Computed values

Within r2SCAN+rVV10, SrCa2Ni3 in C2/m (remark: the magnetic order is undecided) is found to have a magnetization M of 0.1 μB/atom.
cubic Th2CAs in Fd-3m, #227 was studied in r2SCAN+rVV10, where its magnetization M equals 0.0 μB/atom.
Within r2SCAN+rVV10, tetragonal InMgYS4 in P4122, #91 is found to have a magnetization M of 0.0 μB/atom.
Within DFT (r2SCAN), trigonal Hf2LuCsO6 in P-31m, #162 is found to have a magnetization M of 0.0 μB/atom.